* V_O defect in amorphous In-Ga-Zn oxide, In/Ga/Zn = 1/3/2, Δμ = 0 relative to ½O₂, EF = CBM, sample 2 with 168 atoms: HSE (remark: a learned potential made the glass; not checked against measurements) lowest formation energy plus long-range migration barrier (charge +2) 4.50 eV
* V_O defect in amorphous In-Ga-Zn oxide, In/Ga/Zn = 4/1/1, Δμ = 0 relative to ½O₂, EF = CBM, sample 4 with 174 atoms: r²SCAN (remark: a learned potential made the glass; not checked against measurements; corrected for the glass's own relaxation) lowest formation energy plus long-range migration barrier (charge +2) 2.39 eV
* V_O defect in amorphous In-Ga-Zn oxide, In/Ga/Zn = 2/1/3, averaged across samples, EF at the CBM, relative to half the O₂ energy: HSE (remark: a learned potential made the glass; not checked against measurements) lowest formation energy plus long-range migration barrier (charge +2) 2.99 eV
* an O vacancy in amorphous In-Ga-Zn oxide (In:Ga:Zn = 1:1:4), 156-atom sample no. 1, Fermi level at the conduction band minimum, against ½O2: r²SCAN (remark: a learned potential made the glass; not checked against measurements) lowest formation energy plus long-range migration barrier (charge +2) 3.55 eV
* an O vacancy in amorphous InGaZnO4 (cooled at 270 K/ps), mean over samples, Fermi level at the conduction band minimum, against ½O2: r²SCAN (remark: a learned potential made the glass; not checked against measurements) lowest formation energy plus long-range migration barrier (charge +2) 3.36 eV
* an O vacancy in amorphous In-Zn oxide (In:Zn = 2:1), 168-atom sample no. 5, Fermi level at the conduction band minimum, against ½O2: HSE (remark: a learned potential made the glass; not checked against measurements; corrected for the glass's own relaxation) lowest formation energy plus long-range migration barrier (charge +2) 2.26 eV
* O-vacancy defect in an a-In-Ga-O film composition of In:Ga = 1:1 (atomic), Δμ = 0 relative to ½O₂, EF = CBM, sample 2 with 180 atoms: DD-PBE0 (remark: a learned potential made the glass; not checked against measurements; corrected for the glass's own relaxation) lowest formation energy plus long-range migration barrier (charge +2) 4.22 eV
* V_O defect in amorphous In-Ga-Zn oxide, In/Ga/Zn = 1/3/6, Δμ = 0 relative to ½O₂, EF = CBM, sample 2 with 154 atoms: HISS (remark: a learned potential made the glass; not checked against measurements; corrected for the glass's own relaxation) lowest formation energy plus long-range migration barrier (charge +2) 5.23 eV
* V_O defect in amorphous In-Ga-Zn oxide, In/Ga/Zn = 2/1/2, Δμ = 0 relative to ½O₂, EF = CBM, sample 4 with 161 atoms: DD-PBE0 (remark: a learned potential made the glass; not checked against measurements; corrected for the glass's own relaxation) lowest formation energy plus long-range migration barrier (charge +2) 3.87 eV
* O-vacancy defect in an a-In-Ga-O film composition of In:Ga = 1:2 (atomic), Δμ = 0 relative to ½O₂, EF = CBM, sample 5 with 180 atoms: HISS (remark: a learned potential made the glass; not checked against measurements; the highest saddle's energy is only estimated) lowest formation energy plus long-range migration barrier (charge +2) 4.79 eV
* an O vacancy in amorphous In-Ga-Zn oxide (In:Ga:Zn = 1:2:1), 171-atom sample no. 1, Fermi level at the conduction band minimum, against ½O2: HSE (remark: a learned potential made the glass; not checked against measurements) lowest formation energy plus long-range migration barrier (charge +2) 3.96 eV
* V_O defect in amorphous In-Ga-Zn oxide, In/Ga/Zn = 2/3/1, Δμ = 0 relative to ½O₂, EF = CBM, sample 3 with 174 atoms: r²SCAN (remark: a learned potential made the glass; not checked against measurements) lowest formation energy plus long-range migration barrier (charge +2) 3.56 eV
* interstitial H in amorphous In-Ga-Zn oxide (In:Ga:Zn = 10:1:1), 177-atom sample no. 4, Fermi level at the conduction band minimum, against ½H2: r²SCAN (remark: a learned potential made the glass; the activation energy is too high, to judge by measurements) lowest formation energy plus long-range migration barrier (charge +1) -0.21 eV
* O-vacancy defect in an a-In-Zn-O film composition of In:Zn = 1:2 (atomic), Δμ = 0 relative to ½O₂, EF = CBM, sample 1 with 156 atoms: HSE (remark: a learned potential made the glass; not checked against measurements) lowest formation energy plus long-range migration barrier (charge +2) 2.95 eV
* a-In-Ga-Zn-O (In:Ga:Zn = 3:1:2) containing an H_i defect, Δμ = 0 relative to ½H₂, EF = CBM, sample 3 with 168 atoms: HSE06 (relaxed in HSE06) (remark: a learned potential made the glass; the activation energy is too high, to judge by measurements; corrected for the glass's own relaxation) lowest formation energy plus long-range migration barrier (charge +1) 0.16 eV
* O-vacancy defect in an a-In-Zn-O film composition of In:Zn = 1:1 (atomic), Δμ = 0 relative to ½O₂, EF = CBM, sample 1 with 162 atoms: HSE06 (relaxed in HSE06) (remark: a learned potential made the glass; not checked against measurements; corrected for the glass's own relaxation) lowest formation energy plus long-range migration barrier (charge +2) 2.94 eV
* interstitial H in amorphous In-Ga-Zn oxide (In:Ga:Zn = 1:1:2), 162-atom sample no. 4, Fermi level at the conduction band minimum, against ½H2: r²SCAN (remark: a learned potential made the glass; the activation energy is too high, to judge by measurements) lowest formation energy plus long-range migration barrier (charge +1) -0.01 eV
* a-In-Ga-Zn-O (In:Ga:Zn = 1:4:1) containing an H_i defect, Δμ = 0 relative to ½H₂, EF = CBM, sample 2 with 174 atoms: HSE (remark: a learned potential made the glass; the activation energy is too high, to judge by measurements) lowest formation energy plus long-range migration barrier (charge +1) 0.89 eV
* V_O defect in amorphous In-Ga-Zn oxide, In/Ga/Zn = 5/1/6, Δμ = 0 relative to ½O₂, EF = CBM, sample 5 with 162 atoms: HSE (remark: a learned potential made the glass; not checked against measurements) lowest formation energy plus long-range migration barrier (charge +2) 3.14 eV
* V_O defect in amorphous In-Ga-Zn oxide, In/Ga/Zn = 3/1/1, Δμ = 0 relative to ½O₂, EF = CBM, sample 1 with 168 atoms: HSE06 (relaxed in HSE06) (remark: a learned potential made the glass; not checked against measurements) lowest formation energy plus long-range migration barrier (charge +2) 3.24 eV
* a-In-Ga-Zn-O (In:Ga:Zn = 3:2:1) containing an H_i defect, Δμ = 0 relative to ½H₂, EF = CBM, sample 5 with 174 atoms: HSE06 (relaxed in HSE06) (remark: a learned potential made the glass; the activation energy is too high, to judge by measurements) lowest formation energy plus long-range migration barrier (charge +1) 0.17 eV
* an O vacancy in amorphous In-Ga oxide (In:Ga = 1:5), 180-atom sample no. 3, Fermi level at the conduction band minimum, against ½O2: DD-PBE0 (remark: a learned potential made the glass; not checked against measurements; corrected for the glass's own relaxation) lowest formation energy plus long-range migration barrier (charge +2) 5.48 eV
* H_i in a-Ga-Zn-O (Ga:Zn = 1:2), Δμ = 0 relative to ½H₂, EF = CBM, sample 5 with 156 atoms: r²SCAN (remark: a learned potential made the glass; the activation energy is too high, to judge by measurements) lowest formation energy plus long-range migration barrier (charge +1) 0.57 eV
* V_O defect in amorphous In-Ga-Zn oxide, In/Ga/Zn = 2/1/1, Δμ = 0 relative to ½O₂, EF = CBM, sample 8 with 171 atoms: r²SCAN (remark: a learned potential made the glass; not checked against measurements) lowest formation energy plus long-range migration barrier (charge +2) 3.14 eV
* O-vacancy defect in an a-Ga-Zn-O film composition of Ga:Zn = 5:1 (atomic), averaged across samples, EF at the CBM, relative to half the O₂ energy: HISS (remark: a learned potential made the glass; not checked against measurements) lowest formation energy plus long-range migration barrier (charge +2) 6.16 eV